{"formula": "Ag₂CdGeSeTe₃", "sg": "Cm", "case": "ε = +2% along [100], all other strain components zero", "xc": "r2SCAN meta-GGA", "remark": "doubtful: the gap is so narrow that the bands may be crossed or inverted", "calculated smallest direct gap [eV]": 0.134}
{"formula": "ScHfCu₂", "sg": "I4/mmm", "xc": "r2SCAN meta-GGA", "volume [Å³/atom]": 16.8}
{"formula": "WHfNbO₆", "sg": "P312", "xc": "PET-OMat-S (machine-learned potential)", "lowest optical phonon at the zone centre (negative if imaginary) [cm⁻¹]": 51.59}
{"formula": "BeZn₄Se₃Te₂", "sg": "Imm2", "case": "under uniaxial strain of -0.5% in the [010] direction", "xc": "PET-OMat-S (machine-learned potential)", "volume [Å³/atom]": 24.5}